Simulation summary

According to RPBE, the Si-doped (11-22)[1-100] symmetric tilt GB in hcp Ru (1 solute atom per 0.95 nm²) (remark: the same calculation in r2SCAN missed its lab check) has a segregation energy from a substitutional site in bulk Ru (negative if bound) (most stable site) of -0.32 eV.